Q: What does GGA-PBEsol give for beryllium (P6₃/mmc, no. 194)?
A: The elastic tensor component C33 is 387 GPa, the elastic tensor component C44 is 167 GPa and the elastic tensor component C66 is 146 GPa.
When Be (P63/mmc) is measured, the C33 is 336.4 GPa (hcp, single crystal, 298 K), the C44 is 162.5 GPa (single crystal, 298 K, adiabatic) and the C66 is 136 GPa (single crystal).